- C₂₆H₁₈Cl₆FeN₁₀S₂ (No. 2): r2SCAN+rVV10 average electron effective mass 3.50 m_0
- Pr₄V₅Si₄O₂₂ (No. 2): r2SCAN+U incompressibility 166 GPa
- CaIn₄Se₇ (No. 31): r2SCAN+rVV10 atomic volume 30.9 Å^3/atom
- Pu₂Se₃ (plutonium sesquiselenide) (No. 62): r2SCAN+rVV10 saturation magnetisation μ_0M_s 0.91 T, degree of spin polarisation at the Fermi energy 100 %
- Sr3In3Ga8 (Immm): r2SCAN meta-GGA ⟨V_Bader⟩(Sr) 19.5 Å³, ⟨V_Bader⟩(In) 27.1 Å³, ⟨V_Bader⟩(Ga) 22.9 Å³
- TiCrGe (No. 62): r2SCAN meta-GGA incompressibility 116 GPa
- YBr (yttrium monobromide) (No. 166): r2SCAN+rVV10 average electron effective mass 4.00 m_0
- Fr₂RaU₂O₇ (No. 139): r2SCAN+U average electron effective mass 4.10 m_0
- Ca₂RhPt₃Sb₄ (No. 115): r2SCAN meta-GGA formation energy from the elements -0.75 eV/atom
- Hf₄CN₂ (No. 12): r2SCAN meta-GGA ρλ along the worst axis 23.5 ×10⁻¹⁶ Ω m²
- MgV5O10 (P1): r2SCAN+U elastic stiffness C44 88.0 GPa, elastic stiffness C55 82.0 GPa, elastic stiffness C66 71.5 GPa, elastic stiffness C14 -17.9 GPa, elastic stiffness C15 2.9 GPa, elastic stiffness C16 -30.5 GPa
- La₅Ge₂Te (No. 140): r2SCAN meta-GGA total spin mag. moment incl. SO coupling 2.90 μB per formula unit